First-principles data

EAM (force field) run on FeCoPd4Ni10 intermetallic (space group C2/m), uniaxial strain ε = +1% along [010] finished: energy relative to the unstrained cell = 0.548 meV/atom, uniaxial stress, positive in tension = 1.432 GPa
MACE-MPA-0 (machine-learned potential) run on Al4GaBP6 (space group Cm), +3% axial strain along [010] at fixed cross-section finished: energy relative to the unstrained cell = 7.562 meV/atom, uniaxial stress, positive in tension = 4.056 GPa
GFN1-xTB (tight binding) run on AlGa4P2As3 (space group Imm2), ε_biax = +2.4% in the (010) plane finished: energy relative to the unstrained cell = 9.986 meV/atom, mean in-plane stress, positive in tension = 2.830 GPa
PET-OMAD-S (machine-learned potential) run on Au12Zn3Cu intermetallic (space group Im-3m), ε_biax = +2.4% in the (001) plane finished: energy relative to the unstrained cell = 5.220 meV/atom, mean in-plane stress, positive in tension = 2.129 GPa
r²SCAN run on Cd3Hg2S3Te2 (space group I-4m2), +2.4% uniaxial strain along [001] finished: energy relative to the unstrained cell = 1.143 meV/atom, uniaxial stress, positive in tension = 0.575 GPa
MACE-MPA-0+D3(BJ) (machine-learned potential) run on cubic K2TeBr6, uniaxial strain ε = -2% along [001] finished: energy relative to the unstrained cell = 0.517 meV/atom, uniaxial stress, positive in tension = -0.246 GPa
r²SCAN run on Sc2GeO5 (space group C2/c), +2% uniaxial strain along [010] finished: energy relative to the unstrained cell = 2.937 meV/atom, uniaxial stress, positive in tension = 3.721 GPa
r²SCAN run on barium nickel oxide BaNiO3 (space group P63mc), ε_biax = -1% in the (10-10) plane (remark: doubtful) finished: energy relative to the unstrained cell = 2.192 meV/atom, mean in-plane stress, positive in tension = -2.366 GPa